DFT results

## aqueous hydrolysis of the silicon–nitrogen bond by H2O in silicon nitride modeled as the Si(NH2)2(OH)-NHSiH3 cluster, A-type (associative) path, +1 explicit H2O, neat water
LC-ωPBE-D3(BJ)/SMD//B3LYP-D4 results
remark: this method missed its lab check
Gibbs free energy of the product complex relative to the separated reactants at 25 °C: -30.5 kJ/mol

## polar orthorhombic (Pca21) ZrO2 with Mg on 6.25% of the cation sites and Nb on 12.5% of the cation sites, fully relaxed, one Zr26Nb4Mg2O64 special quasirandom structure (SQS), single-domain, x_1 along the long axis and x_3 along P, with P referenced to fluorite
PBEsol results
remark: not checked against measurements
33 component of the piezoelectric strain tensor d: -2.3 pm/V
31 component of the piezoelectric strain tensor d: -4.8 pm/V
32 component of the piezoelectric strain tensor d: -3.1 pm/V
15 component of the piezoelectric strain tensor d: -4.0 pm/V
24 component of the piezoelectric strain tensor d: 11.2 pm/V
clamped-film piezoelectric coefficient d33,f along c: -4.64 pm/V